Task: estimate the LC-ωPBE-D3(BJ)/SMD//B3LYP-D4 result for the aqueous cleavage of the Si-N bond of SiF3-N(SiH3)2 (a cluster model of silicon nitride) by water (4 further explicit waters, in pure water, associative path) (remark: this method missed its lab check; no saddle was found, so a constrained structure stands in for it).
Answer: free energy of the Si–O bond-forming transition state TS1 relative to the isolated reactants at 25 °C 33.7 kJ mol⁻¹

Q: What does PBEsol ΔSCF on HSE06 geometries give for an O atom (bonded to 4 Al at 1.84 to 2.20 Å; 4.3 Å from the defect's centre; 3.1 Å into the amorphous Al2O3 from the interface at the Si face (0001) of 4H-SiC) at an O vacancy (charge +2; 5.3 Å into the amorphous Al2O3 from the interface at the C face (000-1) of 4H-SiC) in a stack of Al2O3 layer on the 4H-SiC(0001) surface (remark: atoms' shifts narrowly missed their lab check; one small model of the interface; includes a wider rearrangement of the stack; not converged with the cell's size)?
A: The O 1s chemical shift from the average binding energy in the bulk-like region of the amorphous Al2O3 in the absence of the defect is 0.26 eV and the initial-state (IS) core-level shift ΔEIS of O 1s, with the mean binding energy inside the defect-free amorphous Al2O3 taken as zero is 0.60 eV.

Q: What does HSE06 give for missing O atom near the interface of amorphous HfO2 with amorphous Al2O3 (3-coordinated site (all Hf) in amorphous HfO2, 3.0 Å away from interface 1) (remark: one site in one model; shallow levels aren't counted; a lower structure may be missing)?
A: The stable charge state at the VBM of amorphous HfO2 is 2 e and the thermodynamically stable charge state for EF at the a-HfO2 CBM is 0.00 e.

Q: What does GGA-PBEsol give for the band of the Ta-O stretch of OH bonded to Ta (the lower in wavenumber of 2 such; one mode per cell) on amorphous Ta2O5 with a surface OH density of 4.7 nm⁻² (supercell cross-section 1.3 nm²) (remark: not checked against measurements; one small patch, and a learned potential made the glass; less sure, as it couples to atoms that were held)?
A: The out-of-plane IR intensity per cell is 22 km/mol.

Task: estimate the TASK result for N on O's site near the interface of Al2O3 on GaN(0001) (4.6 Å into the amorphous Al2O3 from interface 2, the N face, (000-1), of GaN against Al2O3, at a site bonded to 3 Al) (remark: one site in one model; shallow levels aren't counted).
Answer: equilibrium charge state with EF = E_VBM of GaN 1 e and q(EF = E_CBM), GaN -1 e

Q: What does r2SCAN ΔSCF on r2SCAN+rVV10 geometries give for an O atom (in HO2; bonded to H and O, and to Hf of the surface; donating an H bond to O) of reacted H2O2 (split into HO2 (on Hf) and H (on O)) on clean monoclinic HfO2(001) surface (surface coverage 0.95 nm⁻²) (remark: its lab check passed, but had no case like this; the surface is metastable, as it has a lower form; other products may be lower)?
A: The O 1s BE shift from the substrate line (initial-state part only) is 2.39 eV.

Task: estimate the HSE06//r2SCAN+rVV10 result for the reaction HF(g) → HF(surface, split or whole) on GaN(10-10), with one F on each top Ga and one H on each top N, after adsorbing 6.1 HF per nm² (0.99 nm² cell) (remark: not checked against measurements; a rebuilt layer, which a real surface needn't reach).
Answer: mean energy change of the reaction on going from zero to this coverage -0.62 eV and average reaction energy from 4.1 per nm² to this coverage -0.83 eV

Task: estimate the B3LYP-D4/C-PCM with no outer waters result for [Cu(H3SiO4)2]⁻ dissolved in water (linear, singlet, ligand bound by 2 O, protonated at O ×6; ligand, in any protonation state: silicate).
Answer: internuclear distance between the most positively charged H and the O bonded to it 0.969 Å, ZPVE 247.1 kJ mol⁻¹ and CN(Cu) 2

Q: What does r²SCAN give for Te on P's site at the Ga core of the Lomer edge dislocation in GaP in F-43m (Burgers vector 1/2⟨110⟩, line along ⟨110⟩, glide plane (001), core structure: 5/7 ring, one defect per 15.4 Å of line) (remark: the crystal between the cell's cores is strongly sheared)?
A: The nearest-neighbor distance of Te in bulk, q = +1 is 2.64 Å and the q_Löwdin(Te), bulk, defect charge +1 is 0.32 e.

Q: What does RPBE ΔSCF on r2SCAN+rVV10 geometries give for an N atom (bonded to 3 C; one of 2 alike) of intact adsorbed 1,3-dimethylimidazol-2-ylidene on Co(0001) (clean surface) (surface coverage 1.19 nm⁻²) (remark: not checked against measurements; the hole is probably overscreened in this small cell)?
A: The core-level N 1s binding-energy shift (relative to N bonded to 3 C in gaseous IMe, after adding the adsorbate-free surface's work function) is -0.36 eV.

Q: What does r2SCAN+rVV10 give for a shorted capacitor of wurtzite Al0.67Sc0.33N (0001) on Mo(110) and under Ru(0001) (8 cation planes thick, ordered alloy with zigzag chains of the rarer cation, bcc Mo and hcp Ru strained to fit the film, abrupt single-domain model, at the bottom electrode) (remark: this method missed its lab check; includes any change in the interface's bonding)?
A: The n-type Schottky barrier for P away from the electrode relative to P toward it is -0.29 eV and the effective screening length is -0.012 Å.

Task: estimate the HSE06 result for a Pt-for-Hf substitution in HfZrO4 in Cmmm, #65.
Answer: most positive stable charge 2 e and lowest stable charge state -4 e

Task: estimate the r²SCAN result for an In atom (bonded to 6 O; 2.29 Å from the defect) at an O vacancy holding one H (charge -1; as H on metal; the missing O was bonded to 1 In and 2 Ga; nearest metals Ga at 2.0 Å, Ga at 2.2 Å, In at 2.3 Å, In at 2.8 Å and In at 3.5 Å) in amorphous In-Ga oxide (In:Ga = 1:1) (remark: such values missed their lab check, which had only other elements; a learned potential made the glass; metals trap two of the electrons, and in HSE06 such forms are almost never as stable as charge +1; includes a lasting rearrangement of the glass).
Answer: QCC C_Q for In-115 -225 MHz and electric-field-gradient (EFG) asymmetry η 0.65

Task: estimate the optB86b-vdW on r2SCAN geometries result for Pt diffusion via vacancies in HfB2 in P6/mmm, #191 (Hf-site substitutional–vacancy pair, vacancy also on the Hf site) (remark: not checked against measurements; an upper bound; activation energies built on it missed their lab check).
Answer: barrier to migration parallel to the (001) plane 4.81 eV, upper bound on the barrier to 3D long-range migration, Em 8.51 eV and highest transition-state energy among the impurity hops, referenced to the ground-state impurity–vacancy complex 1.10 eV

Task: estimate the RPBE on rescaled r2SCAN geometries result for I migration by the interstitial mechanism in RuAl in Pm-3m (at rest I takes a site of Al and pushes that atom out) (remark: not checked against measurements; the lowest interstitial has a host atom off its site, which may take a high barrier to reach; the small cell strains the interstitial, raising its energy; the small cell strains the saddle, raising its energy; reaching this path from the most stable site may cost more).
Answer: migration barrier for 3D diffusion without ZPE correction 1.44 eV and energy barrier to diffusion in 3D with zero-point vibrational energy from r2SCAN 1.43 eV

Task: estimate the r2SCAN+rVV10 result for the reaction O-InMe2* + MeNH2 → O-InMe(NHMe)* + CH4 (co-reactant's ligand exchange; following O-H* + InMe3 → O-InMe2* + CH4; the grafted In is bonded to one O and one OH of the surface) on SiO2(101) (α-cristobalite, 4.9 single silanols/nm²) (slab area 1.63 nm² per cell) (remark: includes a rearrangement of the surface).
Answer: ΔZPE of adsorption prior to reaction 0.04 eV

Task: estimate the RPBE//r2SCAN+rVV10 result for the removal of one surface atom as Si(g) on initially unpassivated 4H-SiC(11-20) with 0.9 nm⁻² adsorbed S (1.07 nm^2 surface supercell) (remark: not checked against measurements; an upper bound).
Answer: removal energy at the easiest site found, with any ligands taken from the surface 6.80 eV

Q: What does r²SCAN give for a substrate-free layer, 1.75 nm thick, parallel to the (0001) plane of TaSi2 in P6222, #180 (conduction along [10-10] at 300 K, 8 atomic planes thick) (remark: not checked against measurements)?
A: The ballistic electrical conductance per unit width with a rigid -0.2 eV shift of the Fermi level is 8.67 G₀/nm, the ballistic electrical conductance per unit width with a rigid -0.1 eV shift of the Fermi level is 9.71 G₀/nm, the ballistic electrical conductance per unit width with a rigid +0.1 eV shift of the Fermi level is 9.67 G₀/nm and the ballistic electrical conductance per unit width with a rigid +0.2 eV shift of the Fermi level is 9.90 G₀/nm.

Task: estimate the GGA-PBEsol result for diffusion of Ag along the (10-11)[1-210] symmetric tilt GB in hcp Ru (remark: the same calculation in r2SCAN missed its lab check).
Answer: Arrhenius activation energy for diffusion along [1-210], including any point-defect formation term 3.86 eV, Arrhenius activation energy for diffusion along [10-1-2], including any point-defect formation term 4.52 eV, activation energy in the easiest direction minus the bulk value -1.25 eV and activation energy in the easiest direction minus the bulk value, plus the segregation energy -1.54 eV

Q: What does r2SCAN+rVV10//rev-vdW-DF2 give for the reaction Al(N(CH3)2)2(acac)* → Al(N(CH3)2)(acac)* + N(CH3)2* on Al/Cu-terminated θ-CuAl2(101) (acac: acetylacetonate) (remark: the same calculation in rev-vdW-DF2 missed its lab check)?
A: The intrinsic activation energy of the surface step, from the adsorbed reactant is 0.15 eV and the transition-state energy relative to the gas-phase reactant is -2.42 eV.

Q: What does HSE06 ΔSCF on r2SCAN geometries give for a Zn atom (neighbours O at 1.94, 2.02, 2.03 and 2.15 Å; nearest metal Zn at 2.84 Å; 2.38 Å from the defect) at interstitial H (charge +1; as a hydroxyl; nearest metals Zn at 2.2 Å, Zn at 2.4 Å, Zn at 2.6 Å, Zn at 2.7 Å and In at 2.8 Å) in amorphous indium-zinc oxide (1:5 In:Zn) (remark: not checked against measurements; a learned potential made the glass; without the cell's charged background, about 0.2 eV higher per unit of positive charge)?
A: The EB(Zn 2p) − ⟨EB(Zn 2p, defect-free film)⟩ is 0.43 eV.

Task: estimate the HSE06 (partly with r2SCAN force constants) + T-matrix and Boltzmann transport result for Ba on a lattice site in cubic diamond (C) (RTA at 300 K, q = +2, S = 2/2, n_def = 1×10²⁰ cm⁻³, without phonon–carrier scattering) (remark: the same calculation in r2SCAN missed its lab check on dopants that give free carriers; leaves out scattering by the defect's spin or reorientation; from a small supercell, whose images affect the defect strongly).
Answer: frequency below which phonons carry 50% of the heat 12 THz and Λph at 50% cumulative κph 150 nm

Task: estimate the r2SCAN+rVV10 result for a 6-layer stack of BN in Ab Bc Ab Ca Ab Bc stacking (sites lettered from the bottom, anions in capitals).
Answer: interplanar spacing across the van der Waals gap between layers 1 and 2 from the bottom 3.276 Å, interplanar spacing across the van der Waals gap between layers 2 and 3 from the bottom 3.263 Å, interplanar spacing across the van der Waals gap between layers 3 and 4 from the bottom 3.258 Å, interplanar spacing across the van der Waals gap between layers 4 and 5 from the bottom 3.261 Å and interplanar spacing across the van der Waals gap between layers 5 and 6 from the bottom 3.277 Å

Q: What does r²SCAN give for a Zn-for-Sn substitution in rutile SnO2 in P42/mnm, #136 (μ_tot(q = -1) = 1 μB, μ_tot(q = -2) = 0 μB) (remark: such barriers missed their lab check, and real ones can be far lower)?
A: The Eb,n (classical, CC diagram, q = -1 before capture) is 0.14 eV.